Computed values

Compound, Case, Functional, Nearest Cu neighbour distance from the W solute [Å], Bader partial charge of the W impurity atom [e], Hirshfeld-partitioned magnetic moment of solute W [Bohr magnetons], Voronoi polyhedral volume of the W solute atom [Å³]
W at the Cu Σ3 (112)[1-10] symmetric tilt GB (fcc), "site of lowest segregation energy, one solute atom per 0.63 nm²", r2SCAN, 2.55, 0.58, 0.00, 12.5